Ir (Fm-3m), Al on Ir's site at the intrinsic stacking fault on (111)
functional: r2SCAN
net atomic charge of Al from Bader analysis, site nearest the fault plane: 2.32 e
shortest interatomic distance from Al at the site adjacent to the fault plane (closest site): 2.697 Å
net atomic charge of Al from Bader analysis, far from the fault: 2.32 e
Al nearest-neighbour distance far from the fault plane: 2.703 Å
ΔV_rel at a site remote from the fault plane: -0.7 Å^3

clean RuAl(110) surface, surface Al atom (bonded to 6 Ru and Al, and to F of the adsorbate; 0.2 Å above the adsorbate-free surface's top heavy atom; one of 2 alike) beside intact adsorbed MoF6, coverage 1.00 per nm²
functional: r2SCAN on r2SCAN+rVV10 geometries
remark: partly dissociated, with a bond stretched by over 18%; at best metastable, as a reacted form is lower
ground-state q_Bader(Al): 1.95 e
final-state partial charge on Al from Bader analysis, including the charge of the core hole: 0.79 e

Rh (Fm-3m, No. 225), vacancy-mediated migration of Al, on Rh's site, paired with a vacancy of Rh
functional: r2SCAN
aluminum Bader net charge in the minimum-energy state: 2.06 e
Al magnetic moment in the lowest-energy configuration: 0.0 Bohr magnetons
ΔV_rel (ground state): -4.8 Å^3
shortest Al-Rh distance in the lowest-energy state: 2.64 Å

MoC (P-6m2, No. 187), vacancy-mediated migration of Al, on C's site, paired with a vacancy of C
functional: r2SCAN
QTAIM (Bader) net atomic charge of Al at the saddle point: 1.73 e
magnetic moment of Al at the transition state: 0.0 Bohr magnetons
V_rel (saddle point): 12.8 Å^3
minimum Al-Mo distance at the transition state: 2.33 Å
minimum Al-C distance at the transition state: 2.83 Å